- Cs3RbPb4I12 (Pm): PBEsol avg. distance from Cs to its 9 NNs 3.928 angstrom, avg. distance from Rb to its 9 NNs 3.854 angstrom
- CsAuClF2 (C2/m): r2SCAN avg. distance from Cs to its 9 NNs 3.308 angstrom